DFT results

compound, symmetry, system, theory, M_tot(with vacancy) − M_tot(pristine) [μB]
chromium(II) orthosilicate, "Fddd, orthorhombic", neutral point defect v_{Cr}, DFT-r2SCAN, 4
LiAuS, "Fddd, orthorhombic", neutral point defect v_{S}, DFT-r2SCAN, 0.00
HfNi₂Ir, "P4/mmm, tetragonal", neutral point defect v_{Ni}, DFT-r2SCAN, -0.60
RbMnGaF6, P312, neutral Ga vacancy, DFT-r2SCAN, -3